Calculated properties

According to r2SCAN, a freestanding 0.59-nm-thick (001)-oriented thin film of TaAs [I41md, No. 109] (4-atomic-layer slab, asymmetrically terminated with tantalum on top, at 300 K, conduction along the high-conductance in-plane <100> axis) (remark: not checked against measurements; magnetic here, unlike the bulk, perhaps spuriously) has a width-normalized ballistic conductance at ΔEF = -0.2 eV of 6.04 G₀/nm, a width-normalized ballistic conductance at ΔEF = -0.1 eV of 4.95 G₀/nm, a width-normalized ballistic conductance at ΔEF = +0.1 eV of 4.28 G₀/nm and a width-normalized ballistic conductance at ΔEF = +0.2 eV of 4.29 G₀/nm.
According to transition-state theory on r2SCAN+rVV10, the reaction Ru(EtCp)(dmpd) → Ru(EtCp)* + dmpd* (Ru(EtCp)(dmpd) = (2,4-dimethylpentadienyl)(ethylcyclopentadienyl)ruthenium) at a full inhibitor layer of bis(dimethylamino)dimethylsilane (bound by SiMe2(NMe2)2 → SiC4H12N* + C2H6N*; 1.1 per nm²), less one molecule per cell, on pristine (100) surface of TiN (supercell area 1.78 nm², p_gas = 10 Pa) (remark: not checked against measurements; from a constrained structure, not a true saddle; with estimated vibrations) has a log10(k_−1/s⁻¹) for the reverse step at 250 °C of -12.2 and a log10 of the reactive sticking coefficient at 250 °C of -17.9.
According to PBEsol + Boltzmann transport with a constant relaxation time, Zr5Sb3P [P63/mcm, No. 193] (DFT-r2SCAN optimised crystal structure) (remark: the same calculation in r2SCAN missed its lab check on Hall coefficients for a constant mean free path) has a low-field ordinary Hall constant at 295 K for a field applied along the a direction (positive if hole-like) of -7.00 ×10⁻¹⁰ m³/C, an ordinary weak-field Hall coefficient at 295 K with the field along the c axis (negative for electron-like carriers) of -15.7 ×10⁻¹⁰ m³/C and a direction-averaged ordinary low-field Hall coefficient RH at 295 K (negative for electrons) of -9.91 ×10⁻¹⁰ m³/C.
According to r2SCAN with HSE06 band edges, a substitutional C impurity at the B site in cubic BAs (remark: this method missed its lab check on levels) has a ZPL (h⁺ capture at q = 0) of 1.47 eV, a lattice relaxation energy for hole capture by the 0 charge state of 0.07 eV and a 300 K emission peak width (FWHM) for capture of a VBM hole by the 0 charge state of 0.14 eV.
At the optB88-vdW//r2SCAN+rVV10 level, the reaction Hf(OiPr)4 → Hf(OiPr)3* + OiPr* (Hf(OiPr)4 = tetraisopropoxohafnium) at a full inhibitor layer of butanethiol (bound by BuSH → C4H9* + S* + ½ H2; 2.7 per nm²) on bare W(110) slab (lateral cell area: 1.48 nm²) (remark: not checked against measurements; an unconfirmed saddle; its electronic state is in doubt; the inhibitors move aside, over an unknown barrier) shows an activation barrier relative to the adsorbed state of 0.99 eV.
According to transition-state theory on r2SCAN+rVV10 with PBEsol's prefactor, a single Mo atom adsorbed on Zr(0001) (remark: this method missed its lab check on barriers; functionals disagree on its spin; the slab's magnetism may be an artefact) has a hop frequency per pathway in the easiest direction at 25 °C of 4.7e+09 s⁻¹, a hop frequency per pathway in the easiest direction at 100 °C of 1.6e+10 s⁻¹ and a hop frequency per pathway in the easiest direction at 250 °C of 6.5e+10 s⁻¹.
At the r2SCAN+rVV10 on r2SCAN geometries level, an added Cu atom in a-Ta3N5 (midgap Fermi level) (remark: not checked against measurements; a learned potential made the glass) shows a thermodynamically stable charge state of 1 e.
At the B3LYP-D4/C-PCM with 12 explicit outer waters level, the aqueous species Co(C6H5O7)(H2O)3⁻ (octahedral, quartet, ligand bound by 1 alcohol OH and 2 carboxyl O, protonated at coordinated alcohol O; ligand, in any protonation state: citrate) shows a dav(Co–O_carboxyl) of 2.101 Å, a mean bond length from Co to the ligand's alcohol OH of 2.127 Å, an average Co–OH₂ bond length of 2.139 Å, a number of H-bonds donated to outer-shell waters of 6 and a number of hydrogen bonds donated to the solute by outer-shell water molecules of 9.
According to CCSD(T)//ωB97X-D3(BJ), the gas-phase dissociative electron attachment e⁻ + BCl2(NH3) → BCl2⁻ + NH3 (remark: not checked against measurements) has a reaction threshold energy from thermochemistry at 0 K of -0.36 eV.
According to rev-vdW-DF2, the reaction Co(CO)3(NO)(g) + 6 SiH2Cl2(g) → CoSi2(s) + 4 SiHCl3(g) + 3 CO(g) + 4 H2(g) + NO(g) (remark: this method missed its lab check, putting depositions too far uphill) has a ΔE_rxn (electronic) of 1.94 eV, a reaction free energy ΔG(T = 200 °C, pi = 1 bar for each gas) of -1.07 eV, a reaction free energy ΔG(T = 300 °C, pi = 1 bar for each gas) of -1.62 eV and a reaction free energy ΔG(T = 400 °C, pi = 1 bar for each gas) of -2.17 eV.
According to HSE06 on r2SCAN+rVV10 geometries, an α-In2Se3 vdW bilayer stacked AbBcA BaCcB with fourfold coordination in the two outer cation planes (out-of-plane pressure of 0.5 GPa, stacking labeled bottom to top, anions in uppercase) (remark: not checked against measurements; a layer's own planes slip at some shifts, so it may keep its form only by symmetry) has a ΔV (electrostatic potential averaged over atomic sites, top layer − bottom layer) of 16.2 mV.
At the transition-state theory on r2SCAN+rVV10 level, the reaction MoO2Cl2 → MoO2Cl* + Cl* at a full inhibitor layer of ethanol (bound by EtOH → C2H5O* + ½ H2; 5.9 per nm²) on bare Mo(110) slab (supercell area 1.54 nm², p_gas = 10 Pa) (remark: not checked against measurements; from a constrained structure, not a true saddle; the adsorbed precursor is ionized, so this holds only at about one per cell; the inhibitors move aside, over an unknown barrier; the top may be a constrained point on the way into the layer; with estimated vibrations) shows a log₁₀ of the net reaction rate per surface site (s⁻¹) at 250 °C, side reactions ignored of 4.2, a log₁₀ of the net reaction rate per surface site (s⁻¹) at 400 °C, side reactions ignored of 4.2 and a log₁₀ of the net reaction rate per surface site (s⁻¹) at 550 °C, side reactions ignored of 4.1.
At the r2SCAN+rVV10 on rescaled rev-vdW-DF2 geometries level, Ni/Si-terminated NiSi(111) with one Si atom 0.3 Å below the surface replaced by C (unit cell with b < a < c) (remark: the same calculation in rev-vdW-DF2 missed its lab check on pure metals) shows a substitution energy of C for Si (C referenced to gas-phase CH4 minus 2 H2, Si to solid Si) of 3.81 eV and an energy of the impurity at this site relative to the same kind of site 4.9 Å deep (negative means more stable here) of -0.70 eV.
At the PBEsol on HSE06 geometries level, interstitial Fe in zinc-blende SiGe [F-43m] (an ordered alloy, charge 0, spin 1, about Td symmetry, nucleus: Si with 4 Ge at 2.40 to 2.42 Å and 1 Fe at 2.42 Å, 2.42 Å from the atom with the most spin, mean of 4 alike) shows a local spin population from Voronoi analysis of 0.027 electrons.
At the LAK with a full core hole on r2SCAN geometries level, an O atom (neighbours Zn at 1.87 Å (which has 4 O), Zn at 1.93 Å (4 O), In at 2.07 Å (5 O)) in amorphous InGaZnO4 (cooled at 3 K/ps) (defect-free, quenched sample 1, 1 eV broadening, energy scale calibrated to ZnO's measured peak) (remark: such values missed their lab check; a learned potential made the glass) shows an O K-edge XANES onset energy at σ = 0.25 Mb of 531.48 eV, a centroid energy of the O K-edge absorption spectrum between 528 and 548 eV of 538.56 eV, a location of the 1st of 3 maxima in the O K-edge absorption cross-section of 532.8 eV, an energy of the 2nd of 3 peaks in the O K-edge XANES of 536.8 eV and an O K-edge absorption peak energy (3rd of 3 peaks) of 539.0 eV.
According to RPBE//rev-vdW-DF2, the dissociation of adsorbed CH3CHCH2 into adsorbed CH3CHCH and H on Cu(111) has an Ea,app (from the gas-phase reactant) of 1.78 eV.
According to r2SCAN+rVV10, the etch step (*Ge)(*GeH)2GeH + NH3(g) → (*Ge)(*GeH)GeH(NH2) + *GeH2 (NH3 breaking the Ge-Ge chain bond) on H-Ge(110) surface with each top Ge atom singly terminated (periodic slab with a lateral area of 1.36 nm²) has a length of the newly formed Ge–N bond in the product of 1.85 Å and a length of the newly formed Ge–H bond in the product of 1.53 Å.
According to HSE06, a substitutional W impurity at the Zr site in monoclinic ZrO2 [P21/c, No. 14] (total magnetic moment 0 μB for q = +2 and 1 μB for q = +1) (remark: such values missed their lab check) has a ΔE_rel at q = +2, initial geometry q = +1 of 0.89 eV, a Huang–Rhys factor in charge state +2, starting from the geometry of charge state +1 of 15, an effective vibrational energy ħΩ of the charge +2 state along the +2/+1 configuration coordinate of 53 meV, a ΔE_rel at q = +1, initial geometry q = +2 of 0.93 eV, a Huang–Rhys factor in charge state +1, starting from the geometry of charge state +2 of 16 and an effective vibrational energy ħΩ of the charge +1 state along the +2/+1 configuration coordinate of 52 meV.
At the PBEsol ΔSCF on r2SCAN+rVV10 geometries level, a surface Si atom (bonded to F and 2 N, and to O of the adsorbate; 0.7 Å below the adsorbate-free surface's top heavy atom) beside reacted H2O (split into OH (on Si) and H (on N)) on amorphous Si3N4 with 4.3 F and 4.3 NH per nm² (θ = 0.86 nm⁻²) (remark: its lab check passed, but had no case like this; one small patch, and a learned potential made the glass; the surface is metastable, as it has a lower form; other products may be lower) shows a Si 2p3/2 core ionization energy (relative to the vacuum level of the surface with no adsorbate, calibrated using one experimental peak) of 108.03 eV and a ΔEB(Si 2p3/2) relative to the substrate line of 1.17 eV.
According to RPBE//rev-vdW-DF2, the reaction RhO(chd)* → RhO* + chd* on Rh(211) (chd: 1,3-cyclohexadiene) (remark: the barrier may be too low, as DFT didn't follow the whole path) has a barrier height from the adsorbed reactant to the transition state of 0.14 eV.
According to HSE06-D3(BJ)//r2SCAN+rVV10, the reaction O-H* + HfCl4 → O-HfCl3* + HCl at a full inhibitor layer of butylphosphonic acid (bound by BuPO3H2 + OH* → PC4H10O3* + H2O; 3.4 per nm²), less one molecule per cell, on amorphous MoO3 with an OH density of 4.1 nm⁻², as a model of native Mo oxide (lateral cell area: 1.46 nm²) (remark: not checked against measurements; a structure isn't fully relaxed; one patch of a glass that a learned potential made; the reference layer relaxed to a lower form) has an overall reaction energy, separated reactants to separated products of -1.29 eV.
According to LC-ωPBE-D3(BJ)/SMD//B3LYP-D4, Si–H bond scission by F⁻(aq) in the silicon model cluster SiH(SiH3)2–H (2 added explicit waters, c(etchant) = 1 mol/L, along the associative path) (remark: this method missed its lab check; the change with temperature is unreliable) has a lg(k/s⁻¹) per bond from Eyring theory at 80 °C and c(etchant) = 1 mol/L of -5.7.
According to rev-vdW-DF2, a 0°-aligned BN/BN bilayer (bottom layer Ab, top layer Bc) (biaxially strained by -4%, stacking written from the bottom layer up, anion sites capitalized) (remark: not checked against measurements; sensitive to the choice of valence shells) has an interlayer separation measured between the facing planes of atoms of 3.274 Å.
According to r2SCAN+rVV10, the ferroelectric orthorhombic phase of ZrO2 with 6.25% Si on cation sites, the dopants filling neighbouring cation layers perpendicular to [010] one after another (Zr30Si2O64 supercell, cell shape and volume relaxed to zero stress) has an average QTAIM atomic charge of Si of 3.29 e, an average QTAIM atomic charge of Zr of 2.69 e and an average QTAIM atomic charge of O of -1.36 e.